{"formula": "amorphous SiO2 with 4.1 OH per nm²", "case": "C atom (in C2H5OSb; bonded to 2 H, O and C) of the adsorbed product of the step O-H* + O-Sb(OEt)2* → (O)2Sb(OEt)* + EtOH (earlier: Sb(OEt)3 binds at O-H and loses OEt as EtOH), coverage 0.69 per nm²", "xc": "HSE06 ΔSCF on r²SCAN+rVV10 geometries", "remark": "not checked against measurements; one small patch, and a learned potential made the glass; the surface is metastable, as it has a lower form; the product may have lower forms; less sure, as electrons probably drifted into a level that the hole pulls down", "core-level C 1s binding-energy shift (relative to C bonded to 2 H, O and C in gaseous Sb(OEt)3) [eV]": -0.08}
{"formula": "bare (111)-oriented rhodium surface", "case": "C atom (bonded to 3 H and O; one of 4 alike) of intact adsorbed Ti(OMe)4, adsorbed at an areal density of 1.01/nm²", "xc": "r²SCAN ΔSCF on r²SCAN+rVV10 geometries", "remark": "not checked against measurements", "core-level C 1s binding-energy shift (relative to C bonded to 3 H and O in gaseous Ti(OMe)4, after adding the adsorbate-free surface's work function) [eV]": -1.35, "initial-state part of the C 1s shift (relative to C bonded to 3 H and O in gaseous Ti(OMe)4, after adding the adsorbate-free surface's work function) [eV]": 0.92, "final-state (screening) part of the C 1s shift (relative to C bonded to 3 H and O in gaseous Ti(OMe)4, after adding the adsorbate-free surface's work function) [eV]": -2.27}
{"formula": "Si(100)-(2×1):H,OH with one of each on every dimer and all OH along the same edge of the row", "case": "C atom (in C10H10Ni; bonded to H and 2 C, and to Si of the surface; one of 2 alike) of reacted NiCp2 (inserted into a surface Si-Si bond), adsorbed at an areal density of 0.85/nm²", "xc": "r²SCAN ΔSCF on r²SCAN+rVV10 geometries", "remark": "not checked against measurements; the surface is metastable, as it has a lower form; other products may be lower", "core-level C 1s binding-energy shift (relative to C bonded to 4 H in gaseous CH4) [eV]": -2.16, "initial-state part of the C 1s shift (relative to C bonded to 4 H in gaseous CH4) [eV]": 1.18, "final-state (screening) part of the C 1s shift (relative to C bonded to 4 H in gaseous CH4) [eV]": -3.34}
{"formula": "bare (111)-oriented aluminum surface", "case": "C atom (bonded to H and 2 C; one of 3 alike) of intact adsorbed pyridine, adsorbed at an areal density of 0.91/nm²", "xc": "RPBE ΔSCF on r²SCAN+rVV10 geometries", "remark": "not checked against measurements; a charge-transfer final state, so the main line may lie higher", "core-level C 1s binding-energy shift (relative to C bonded to H and 2 C in gaseous pyridine, a mean over 3 such atoms, after adding the adsorbate-free surface's work function) [eV]": -1.76}
{"formula": "bare (0001)-oriented cobalt surface", "case": "C atom (bonded to H and 2 N; C-N 1.33 to 1.35 Å) of intact adsorbed 1,2,4-triazole, adsorbed at an areal density of 1.19/nm²", "xc": "RPBE ΔSCF on r²SCAN+rVV10 geometries", "remark": "not checked against measurements", "core-level C 1s binding-energy shift (relative to C bonded to H and 2 N in gaseous triazole, 1.32 and 1.36 Å from its heavy neighbours, after adding the adsorbate-free surface's work function) [eV]": -1.47}
{"formula": "hydroxylated anatase TiO2(001) surface (4.7 terminal OH/nm²)", "case": "C atom (bonded to 2 H and 2 C; one of 2 alike) of intact adsorbed trimethyl(pyrrolidino)silane, adsorbed at an areal density of 0.78/nm²", "xc": "PBEsol ΔSCF on r²SCAN+rVV10 geometries", "remark": "not checked against measurements; the real surface's full reconstruction is left out; at best metastable, as a reacted form is lower", "core-level C 1s binding-energy shift (relative to C bonded to 2 H and 2 C in gaseous SiMe3(NC4H8)) [eV]": -0.42}
{"formula": "clean C54-TiSi2(001)", "case": "C atom (bonded to 3 H, and to Si of the surface) of intact adsorbed CH3, adsorbed at an areal density of 0.64/nm²", "xc": "PBEsol ΔSCF on r²SCAN+rVV10 geometries", "remark": "not checked against measurements; the thin slab distorts; the surface is metastable, as it has a lower form", "core-level C 1s binding-energy shift (relative to C bonded to 4 H in gaseous CH4, after adding the adsorbate-free surface's work function) [eV]": -2.65}
{"formula": "clean AlN(10-10)", "case": "C atom (in C2H6N; bonded to 3 H and N; C-N 1.46 Å) of reacted W(NtBu)2(NMe2)2 (split into C10H24N3W (on Al and N) and C2H6N (on Al)), adsorbed at an areal density of 0.59/nm²", "xc": "PBEsol ΔSCF on r²SCAN+rVV10 geometries", "remark": "not checked against measurements; other products may be lower", "core-level C 1s binding-energy shift (relative to C bonded to 3 H and N in gaseous W(NtBu)2(NMe2)2) [eV]": -1.01}
{"formula": "bare monoclinic HfO2(-111)", "case": "C atom (in C2H6N; bonded to 3 H and N; one of 2 alike) of the adsorbed product of the step Ta(NMe2)5 → Ta(NMe2)4* + NMe2*, coverage 0.76 per nm²", "xc": "PBEsol ΔSCF on r²SCAN+rVV10 geometries", "remark": "not checked against measurements; the product may have lower forms", "core-level C 1s binding-energy shift (relative to C bonded to 3 H and N in gaseous Ta(NMe2)5) [eV]": -0.56}
{"formula": "clean TiN(100)", "case": "C atom (in C2H6N; bonded to 3 H and N; one of 2 alike) of the adsorbed product of the step Zr(NMe2)4 → Zr(NMe2)3* + NMe2*, adsorbed at an areal density of 0.86/nm²", "xc": "RPBE ΔSCF on r²SCAN+rVV10 geometries", "remark": "not checked against measurements; the program warned about the relaxation's electronic state; the product may have lower forms; the hole is probably overscreened in this small cell", "core-level C 1s binding-energy shift (relative to C bonded to 3 H and N in gaseous Zr(NMe2)4, a mean over 8 such atoms, after adding the adsorbate-free surface's work function) [eV]": -2.12}
{"formula": "(0001) face of wurtzite-structure ZnO after hydroxylation, carrying 5.6 OH bridges per nm²", "case": "C atom (bonded to H, O and 2 C) of intact adsorbed iPrOH, adsorbed at an areal density of 0.92/nm²", "xc": "HSE06 ΔSCF on r²SCAN+rVV10 geometries", "remark": "not checked against measurements; the slab has an unscreened polarization field; at best metastable, as a reacted form is lower; a bond of the surface opens", "core-level C 1s binding-energy shift (relative to C bonded to H, O and 2 C in gaseous iPrOH) [eV]": -2.13}
{"formula": "pristine β-Si3N4(0001)", "case": "C atom (in CO; bonded to O, and to N and Si of the surface) of reacted Mo(CO)6 (split into C5MoO5 (on N and Si) and CO (on N and Si)), adsorbed at an areal density of 0.67/nm²", "xc": "r²SCAN ΔSCF on r²SCAN+rVV10 geometries", "remark": "not checked against measurements; the surface is metastable, as it has a lower form; other products may be lower; less sure, as electrons probably drifted into a level that the hole pulls down", "core-level C 1s binding-energy shift (relative to C bonded to O and Mo in gaseous hexacarbonylmolybdenum) [eV]": -0.72, "final-state (screening) part of the C 1s shift (relative to C bonded to O and Mo in gaseous hexacarbonylmolybdenum) [eV]": -1.12}
{"formula": "hydroxylated α-Al2O3(0001) slab carrying 15.3 bridging OH groups per square nanometer of surface", "case": "C atom (in a molecule with no bond to the surface; bonded to 2 H and 2 C; one of 2 alike) of intact adsorbed BuPO3H2, adsorbed at an areal density of 0.73/nm²", "xc": "PBEsol ΔSCF on r²SCAN+rVV10 geometries", "remark": "not checked against measurements", "core-level C 1s binding-energy shift (relative to C bonded to 2 H and 2 C in gaseous BuPO3H2, a mean over 2 such atoms) [eV]": -0.99}
{"formula": "half-monolayer (2×1) phase of O in triply coordinated sites on Mo(110)", "case": "C atom (in C6H18HfN3; bonded to 3 H and N; one of 6 alike) of reacted Hf(NMe2)4 (split into C6H18HfN3 (on Mo and O) and C2H6N (on Mo)), adsorbed at an areal density of 0.89/nm²", "xc": "r²SCAN ΔSCF on r²SCAN+rVV10 geometries", "remark": "not checked against measurements; other products may be lower", "core-level C 1s binding-energy shift (relative to C bonded to 3 H and N in gaseous Hf(NMe2)4, a mean over 8 such atoms, after adding the adsorbate-free surface's work function) [eV]": -0.58, "initial-state part of the C 1s shift (relative to C bonded to 3 H and N in gaseous Hf(NMe2)4, a mean over 8 such atoms, after adding the adsorbate-free surface's work function) [eV]": 1.29, "final-state (screening) part of the C 1s shift (relative to C bonded to 3 H and N in gaseous Hf(NMe2)4, a mean over 8 such atoms, after adding the adsorbate-free surface's work function) [eV]": -1.87}
{"formula": "Ge(100)-(2×1):H,OH with one of each on every dimer and all OH along the same edge of the row", "case": "C atom (in C5H2F6O2; bonded to O and 2 C, and to O of the surface) of reacted hexafluoroacetylacetone (enol) (turned into C5H3F6O3 (with OH from the slab, on Ge)), adsorbed at an areal density of 0.78/nm²", "xc": "HSE06 ΔSCF on r²SCAN+rVV10 geometries", "remark": "not checked against measurements; other products may be lower", "core-level C 1s binding-energy shift (relative to C bonded to O and 2 C in gaseous Hhfac, 1.23, 1.43 and 1.54 Å from its heavy neighbours) [eV]": -1.42}
{"formula": "pristine NiSi(010) in the Pnma setting with b as the smallest lattice parameter", "case": "C atom (in C3H9Si; bonded to 3 H and Si; one of 3 alike) of reacted SiMe3(NHSiMe3) (split into C3H9Si (on Si) and C3H10NSi (on Si)), adsorbed at an areal density of 0.44/nm²", "xc": "r²SCAN ΔSCF on r²SCAN+rVV10 geometries", "remark": "not checked against measurements; the thin slab distorts; the surface is metastable, as it has a lower form; other products may be lower", "core-level C 1s binding-energy shift (relative to C bonded to 3 H and Si in gaseous SiMe3(NHSiMe3), after adding the adsorbate-free surface's work function) [eV]": -0.93, "initial-state part of the C 1s shift (relative to C bonded to 3 H and Si in gaseous SiMe3(NHSiMe3), after adding the adsorbate-free surface's work function) [eV]": 0.89, "final-state (screening) part of the C 1s shift (relative to C bonded to 3 H and Si in gaseous SiMe3(NHSiMe3), after adding the adsorbate-free surface's work function) [eV]": -1.82}
{"formula": "clean Cu2O(111)", "case": "C atom (in C4H10AlO; bonded to 3 H and C) of reacted AlMe2(OiPr) (split into C4H10AlO (on Cu and O) and CH3 (on O)), adsorbed at an areal density of 0.81/nm²", "xc": "r²SCAN ΔSCF on r²SCAN+rVV10 geometries", "remark": "not checked against measurements; another termination may be more stable; the surface is metastable, as it has a lower form; includes a rearrangement of the slab; other products may be lower", "core-level C 1s binding-energy shift (relative to C bonded to 3 H and C in gaseous AlMe2(OiPr)) [eV]": -0.17, "initial-state part of the C 1s shift (relative to C bonded to 3 H and C in gaseous AlMe2(OiPr)) [eV]": 1.12, "final-state (screening) part of the C 1s shift (relative to C bonded to 3 H and C in gaseous AlMe2(OiPr)) [eV]": -1.29}
{"formula": "bare (110)-oriented tantalum surface", "case": "C atom (in C10H8Mg; bonded to H and 2 C, and to Ta of the surface; one of 2 alike) of reacted MgCp2 (split into C10H8Mg (on Ta) and 2 × H (on Ta)), adsorbed at an areal density of 0.81/nm²", "xc": "RPBE ΔSCF on r²SCAN+rVV10 geometries", "remark": "not checked against measurements; other products may be lower", "core-level C 1s binding-energy shift (relative to C bonded to H, 2 C and Mg in gaseous MgCp2, after adding the adsorbate-free surface's work function) [eV]": -1.32}
{"formula": "clean Si-Co-Si trilayer-terminated CoSi2(111)", "case": "C atom (bonded to 3 H and C; one of 2 alike) of intact adsorbed iPrOH, adsorbed at an areal density of 0.91/nm²", "xc": "RPBE ΔSCF on r²SCAN+rVV10 geometries", "remark": "not checked against measurements; the hole is probably overscreened in this small cell", "core-level C 1s binding-energy shift (relative to C bonded to 3 H and C in gaseous iPrOH, a mean over 2 such atoms, after adding the adsorbate-free surface's work function) [eV]": 0.02}
{"formula": "bare (111)-oriented silver surface", "case": "C atom (in C2H5; bonded to 2 H and C, and to Ag of the surface) of the adsorbed product of the step ZnEt2 → ZnEt* + Et*, adsorbed at an areal density of 0.87/nm²", "xc": "r²SCAN ΔSCF on r²SCAN+rVV10 geometries", "remark": "not checked against measurements; the product may have lower forms", "core-level C 1s binding-energy shift (relative to C bonded to 3 H and C in gaseous ZnEt2, after adding the adsorbate-free surface's work function) [eV]": -3.22, "initial-state part of the C 1s shift (relative to C bonded to 3 H and C in gaseous ZnEt2, after adding the adsorbate-free surface's work function) [eV]": 0.70, "final-state (screening) part of the C 1s shift (relative to C bonded to 3 H and C in gaseous ZnEt2, after adding the adsorbate-free surface's work function) [eV]": -3.92}
{"formula": "SiO2 on the (0001) and (000-1) surfaces of 4H-SiC", "case": "C atom (bonded to 4 Si at 1.79 to 1.86 Å; 2.5 Å from the defect's centre; 1.6 Å into the 4H-SiC from the interface at the Si face (0001) of 4H-SiC) at a C dangling bond (backed by three Si, a C adatom over a second-layer C) with N in place of the C (charge -1; spin moment 1 μB; 0.3 Å into the amorphous SiO2 from the interface at the Si face (0001) of 4H-SiC) in a stack", "xc": "PBEsol ΔSCF on HSE06 geometries", "remark": "atoms' shifts narrowly missed their lab check; one small model of the interface; the mean of any spin-split line; its carriers may lie in a trap of the stack's own; atoms move off their sites", "core-level C 1s binding-energy shift (relative to the mean line inside the 4H-SiC without the defect) [eV]": -1.16}
{"formula": "cubic diamond (C)", "case": "substitutional Pd (Pd_C), charge +2, atom: C with 3 C at 1.50 Å and 1 Pd at 1.85 Å, 1.9 Å from the defect", "xc": "HSE06 ΔSCF on r²SCAN geometries", "remark": "such values missed their lab check; one k-point can split like atoms by about 0.3 eV", "core-level C 1s binding-energy shift (relative to the perfect crystal) [eV]": 1.61}
{"formula": "clean MgO(100)", "case": "C atom (bonded to 3 H and N; one of 4 alike) of intact adsorbed W(NtBu)2(NMe2)2, adsorbed at an areal density of 0.57/nm²", "xc": "PBEsol ΔSCF on r²SCAN+rVV10 geometries", "remark": "not checked against measurements", "core-level C 1s binding-energy shift (relative to C bonded to 3 H and N in gaseous W(NtBu)2(NMe2)2) [eV]": -1.08}
{"formula": "ZrHfO4", "sg": "Pc, monoclinic", "case": "C–Si defect pair (C_O–Si_Hf), polar orthorhombic phase, Hf and Zr in alternate (001) planes, charge +2, on the O site with 2 Hf at 2.12 to 2.24 Å and 2 Zr at 2.15 to 2.26 Å, atom: C with 2 O at 1.45 to 1.50 Å, 1 Si at 1.87 Å and 2 Zr at 2.43 to 2.82 Å, part of the defect", "xc": "HSE06 ΔSCF on r²SCAN geometries", "remark": "such values missed their lab check", "core-level C 1s binding-energy shift (relative to C on O's site at charge -2) [eV]": 6.18}